Calculated properties

According to r2SCAN, rhombohedral Fe6AlGe(11-20) surface (R-3m) (slab: large) has a *COOH adsorption energy ΔE from r2SCAN of -1.70 eV, a *HCOO adsorption energy ΔE from r2SCAN of -2.13 eV and an E_ads(COOH) − E_ads(HCOO) (r2SCAN) of 0.425 eV.